Calculated properties

| Formula | Space group | lab value | Method | CBM effective mass [m0] |
|---|---|---|---|---|
| wurtzite CdTe | P63mc | CdTe (zincblende, F-43m): electron mass = 0.1 m_e | PBEsol | 0.06 |